DFT results

crystal & symmetry & case & method & remark & result \\
\hline
DyFe4Cu3O12 & Im-3 & neutral Fe monovacancy, 40-atom supercell, referenced to the pure elements & r2SCAN & doubtful: it includes the strain energy of another functional's geometry & formation energy 3.69 eV \\
SrCaZnAs2 & Cmc21 & Sb substitutional on As (6-fold site), 1 of 12 replaced & HISS+SOC & - & calculated widest gap near the Fermi level 1.474 eV; calculated gap between filled and empty levels 1.474 eV \\
Mg4Pt5Al & P4/mmm & In substitutional on Al, 1 of 4 replaced & r2SCAN & - & density of states within about 0.4 eV of the Fermi level 0.233 states/eV per atom \\
Nb & - & (001) film, about 14 Å thick, with Ti for the outermost Nb & r2SCAN & - & density of states within about 0.2 eV of the Fermi level 0.997 states/eV per atom; spin polarisation near the Fermi level 8.95 %; largest spin moment on one atom 1.189 μB \\
PtNiAl2 & I-4m2 & Fe substituting for Pt, 1 in 9 & MACE-MPA-0 (machine-learned potential) & - & substitution energy 1.58 eV \\
InGa2Al2P5 & Cm & - & PBEsol & - & hole mass (harmonic mean over directions) 0.285 m_e; shear modulus (Hill average) 44.92 GPa; Young's modulus (Hill average) 113.9 GPa; Poisson's ratio (Hill average) 0.267; Vickers hardness (empirical estimate) 6.783 GPa \\
MgCdZn2Te4 & R3m & (11-20) face, film thickness 6.6 Å & r2SCAN & - & electron affinity 3.44 eV \\
NiPdAu4Sn8 & C2/m & - & r2SCAN & - & mean distance from Pd to its 8 nearest neighbours 2.792 Å; mean distance from Ni to its 8 nearest neighbours 2.693 Å \\
K2NiF6 & Fm-3m & (110) face, film thickness 11.4 Å & MACE-MPA-0 (machine-learned potential) & - & surface energy 0.31 J/m² \\
B1 InSe & - & Sr substitutional on In, 1 of 16 replaced & r2SCAN & - & density of states within about 0.4 eV of the Fermi level 0.417 states/eV per atom \\
InGa4AlP6 & C2 & Sn substitutional on In, 1 of 4 replaced & r2SCAN & doubtful & lattice constant b 16.58 Å; change in volume per atom 0.189 % \\
AgCd2AlSe4 & I-42m & - & r2SCAN & - & formation energy -0.75 eV per atom \\
In2GaP2Sb & Imm2 & - & PET-OMat-S (machine-learned potential) & - & formation energy -0.21 eV per atom \\
Mn2Ge & P63/mmc & (10-10) face, film thickness 7.1 Å & PBEsol & - & mean distance to the nearest neighbour 2.426 Å; distance between the film's outermost nuclei 6.385 Å; shortest distance between two atoms 2.354 Å \\
Nb2W2S7Se & P1 & - & LDA & - & density of states within about 0.4 eV of the Fermi level 0.507 states/eV per atom \\
Y5InTe4 & - & (001) slab, ~9 Å thick, indexed on the ordered crystal's axes, outermost In replaced by Tl & r2SCAN & - & density of states within about 0.2 eV of the Fermi level 0.374 states/eV per atom \\
Rb2KAt3 & P-3m1 & (11-20) face, film thickness 5.2 Å & rev-vdW-DF2 & - & electron affinity 2.38 eV \\
FePtPdNi & R3m & (11-20) surface, 6.7 Å film & r2SCAN & - & calculated band gap 0.00 eV \\
Mg5Ni3O8 & R-3m & neutral O monovacancy (next to 4 Mg and 2 Ni), 32-atom supercell, referenced to the pure elements & BEEF-vdW & doubtful: it includes the strain energy of another functional's geometry & formation energy 4.94 eV \\
Mg2CuInS4 & I-42m & (100) face, film thickness 5.6 Å & HSEsol & - & ionization potential 5.57 eV \\
Fe2Ga8AlIn & I4/m & - & PET-OMat-S (machine-learned potential) & - & bulk modulus 77 GPa \\
AgTeSe4 & P2/c & - & WC & doubtful: it includes the strain energy of another functional's geometry & formation energy 0.10 eV per atom \\
Ca2Pd6Ga & C2/m & - & r2SCAN & - & mean distance from Ca to its 17 nearest neighbours 3.283 Å \\
Y2VRh3 & R-3m & - & PET-OMAD-S (machine-learned potential) & - & elastic constant C44 28.55 GPa; highest zone-centre vibration of the computed cell 268.8 cm⁻¹; Poisson's ratio (Hill average) 0.345; longitudinal speed of sound in a polycrystal 4.956 km/s; transverse speed of sound in a polycrystal 2.409 km/s; elastic Debye temperature 312.4 K \\